DFT results

Within GFN1-xTB (tight binding), In8P3As5 (Amm2) (Amm2 order with 54% unlike pairs) is found to have an energy relative to the Amm2 order with 42% unlike pairs of -3.357 meV/atom.